DFT results

At the r²SCAN level, CaLaPdGa (space group Amm2) shows a permittivity at 633 nm (ε1) of -4.3 and a permittivity at 633 nm (ε2) of 12.

According to r²SCAN, TaPt8Al2 (space group C2/m) has an interband ε2 (0.5 eV) of 86, an interband ε2 (0.75 eV) of 50, an interband ε2 (1 eV) of 34, an interband ε2 (1.25 eV) of 29, an interband ε2 (1.5 eV) of 28 and an interband ε2 (2 eV) of 26.

At the r²SCAN level, K3GdNb2O8 (space group P-3m1) shows a field gradient Vzz (Gd) of -9.35 ×10²¹ V/m², a field gradient's asymmetry (Gd) of 0.00, a quadrupole coupling size (Gd) of 287 MHz, a highest NQR line (Gd) of 144 MHz, a field gradient Vzz (Nb) of -6.15 ×10²¹ V/m² and a field gradient's asymmetry (Nb) of 0.00.

At the r²SCAN level, Ra2LaPaO6 (space group Fm-3m) shows a highest NQR line (O) of 0.587 MHz.

At the r²SCAN level, K2PtNpO6 (space group I4/mmm) shows a nearest neighbours (Np–O) of 1.85 Å, a nearest neighbours (Pt–O) of 1.92 Å and a nearest neighbours (K–O) of 2.92 Å.

According to r2SCAN+U, Rb2GaVF6 (space group R-3m) has a hole mass (in the ab plane) of 38 m_e.

At the r²SCAN level, Pd2Pt4Cu3 (space group P3m1) shows a mean Bader basin volume (Pd) of 15.2 Å³, a mean Bader basin volume (Pt) of 16.3 Å³ and a mean Bader basin volume (Cu) of 11.0 Å³.

At the r²SCAN level, BaCaSi (space group P-62m) shows a mean Bader basin volume (Ba) of 31.3 Å³, a mean Bader basin volume (Ca) of 17.7 Å³ and a mean Bader basin volume (Si) of 50.6 Å³.

At the r²SCAN level, La6FeGa2 (space group P-62m) shows a volume of 29.5 Å³ per atom.

At the r²SCAN level, Sc2Mn12Si7 (space group P-6) shows a shear modulus of 67.4 GPa, a Young's modulus of 161 GPa, a Poisson ratio of 0.19, a density of 5.30 g/cm³, a hydrostatic bulk modulus of 86.1 GPa and a universal anisotropy index of 1.1.

According to HSE06, PbAl2S4 (space group Cccm) has a calculated least direct gap of 3.48 eV, a calculated band gap with spin-orbit coupling of 2.88 eV and a calculated least direct gap with spin-orbit coupling of 2.89 eV.

At the r2SCAN+U shifted to the HSE06 gap level, K3UNb2O9 (space group P-3m1) shows an onset of direct absorption at 1 per μm of 4.02 eV, a calculated onset above band gap of 1.12 eV, an onset of direct absorption at 10 per μm of 4.72 eV, a direct absorption at 589 nm of 0.00 per μm and an efficiency of an ideal solar cell 0.5 μm thick by direct absorption of 0.4 %.

According to r2SCAN+U, PuP2O7 (space group Pa-3) has a magnetic moment of 0.40 μB per atom.

According to r2SCAN+rVV10 shifted to the HSE06 gap, BiClF8 (space group P-1) has a refractive index at long wavelengths of 1.64, an electronic permittivity of 2.68, a refractive index at 589 nm of 1.66, a birefringence at long wavelengths of 0.183, a birefringence at 589 nm of 0.195 and a Abbe number of 32.

At the r²SCAN level, Ca2Rh3IrSi4 (space group P-4m2) shows a nearest neighbours (Ir–Si) of 2.40 Å, a nearest neighbours (Rh–Si) of 2.40 Å and a nearest neighbours (Ca–Rh) of 3.14 Å.

According to r²SCAN, the 119Sn Mössbauer parameters of CsSnSbF6 (space group P3) has an isomer shift against CaSnO3 or SnO2 (Sn) of 3.30 mm/s, a quadrupole splitting (Sn) of 2.09 mm/s, a field gradient Vzz (Sn) of -25.2 ×10²¹ V/m² and a field gradient's asymmetry (Sn) of 0.00.

According to r²SCAN, GaSn (space group Cmcm) has an electrons per atom (filled shells, Ga 4s) of 1.2, a band centre from the Fermi level (filled shells, Ga 4s) of -5.61 eV, an electrons per atom (filled shells, Ga 4p) of 1.8, a band centre from the Fermi level (filled shells, Ga 4p) of -4.20 eV, an electrons per atom (filled shells, Sn 5s) of 1.5 and a band centre from the Fermi level (filled shells, Sn 5s) of -6.90 eV.

According to r²SCAN, ScBeB14 (space group Imma) has a magnetic moment of 0.00 μB per atom.

At the r²SCAN level, CrFe2 (space group I4/mmm) shows a volume of 11.8 Å³ per atom.

At the r²SCAN level, RbGa(SeO4)2 (space group P-3) shows an energy above hull of 0.0 meV/atom, a cohesive energy of 3.85 eV/atom and a density of 4.01 g/cm³.

At the r²SCAN level, BaSrNp2O6 (space group Cmmm) shows an electron effective mass of 2.20 electron masses.

At the r2SCAN+rVV10 level, C7H7ClN2 (space group Cc) shows a formation energy of -0.11 eV per atom.

According to r2SCAN+U, Sr2TiMoO6 (space group Pmmm) has a field gradient Vzz (Sr) of -1.01 ×10²¹ V/m², a field gradient's asymmetry (Sr) of 0.18, a quadrupole coupling size (Sr) of 7.46 MHz, a highest NQR line (Sr) of 1.24 MHz, a field gradient Vzz (Ti) of 2.30 ×10²¹ V/m² and a field gradient's asymmetry (Ti) of 0.77.

At the r²SCAN level, K3LiNp2O6 (space group C2/m) shows a volume of 16.1 Å³ per atom.

At the r²SCAN level, FePd6Zn5 (space group C2/m) shows a magnetic moment of 0.00 μB per atom.

At the r2SCAN+rVV10 level, tin(II) sulfide (space group Fddd) shows a formation energy of -0.46 eV per atom. In experiments on SnS (Pnma), the formation enthalpy is -100 kJ/mol (298 K).

According to r²SCAN, silver aluminium sulfide (space group Pna21) has an elastic constant (C44) of 21.0 GPa, an elastic constant (C55) of 17.3 GPa and an elastic constant (C66) of 19.4 GPa.

At the r²SCAN level, orthorhombic TiNiSi (space group Pnma) shows a plasma frequency of 1.02 eV, a rms Fermi velocity of 2.28 ×10⁵ m/s, a resistivity times mean free path of 113 ×10⁻¹⁶ Ω m², a lowest plasma frequency of 0.86 eV, a highest plasma frequency of 1.22 eV and a resistivity times mean free path along best axis of 81.8 ×10⁻¹⁶ Ω m².

According to r²SCAN, Sr5Zn3 (space group I4/mcm) has a volume of 36.0 Å³ per atom.

According to r²SCAN, Pt14CuGe (space group Cmmm) has an interband ε2 (0.5 eV) of 130, an interband ε2 (0.75 eV) of 71, an interband ε2 (1 eV) of 46, an interband ε2 (1.25 eV) of 32, an interband ε2 (1.5 eV) of 27 and an interband ε2 (2 eV) of 18.

At the r²SCAN level, Yb2Pd6In13 (space group C2/m) shows an electrons per atom (filled shells, Yb 5d) of 2.0, a band centre from the Fermi level (filled shells, Yb 5d) of -3.29 eV, an electrons per atom (filled shells, Yb 4f) of 13.8, a band centre from the Fermi level (filled shells, Yb 4f) of -0.32 eV, an electrons per atom (filled shells, Pd 4d) of 9.3 and a band centre from the Fermi level (filled shells, Pd 4d) of -3.42 eV.

According to r²SCAN, Sr2CaZn6 (space group P6/mmm) has a formation energy of -0.25 eV per atom.